DFT-r2SCAN run on tetragonal MgCo2Ga intermetallic in P4/mmm finished: largest spin moment within a sphere = 1.33 μB
r2SCAN+rVV10 run on Rb3Bi2NpS6 in C2/m finished: largest spin moment within a sphere = 3.67 μB
DFT-r2SCAN run on orthorhombic CmWN3 in Ama2 finished: largest spin moment within a sphere = 6.34 μB, best other order less best altermagnet = -3.8 meV per magnetic atom
DFT-r2SCAN run on ScZr6Fe2 in C2/m finished: largest spin moment within a sphere = 1.61 μB
r2SCAN+U run on monoclinic CoMnAsO6 in C2/c finished: largest spin moment within a sphere = 3.03 μB, best other order less best altermagnet = -20 meV per magnetic atom
DFT-r2SCAN run on trigonal strontium iridium oxide SrIr2O6 in P-31m finished: largest spin moment within a sphere = 0.72 μB
DFT-r2SCAN run on thiospinel CoRh2S4 in Fd-3m finished: largest spin moment within a sphere = 2.11 μB
DFT-r2SCAN run on monoclinic potassium cobalt titanium selenide KCoTiSe3 in P21/m finished: largest spin moment within a sphere = 1.84 μB
r2SCAN+rVV10 run on monoclinic rubidium manganese antimonide Rb7Mn12Sb12 in C2/m finished: largest spin moment within a sphere = 4.17 μB
DFT-r2SCAN run on orthorhombic V2Co3Ni intermetallic in Cmmm finished: largest spin moment within a sphere = 1.23 μB
r2SCAN+U run on cubic potassium lithium nickel fluoride KLi3Ni4F12 in Im-3 finished: largest spin moment within a sphere = 1.75 μB, best other order less best altermagnet = -9.9 meV per magnetic atom
DFT-r2SCAN run on Mn2Pd5Si in Pbam finished: largest spin moment within a sphere = 4.19 μB, best other order less best altermagnet = -3.9 meV per magnetic atom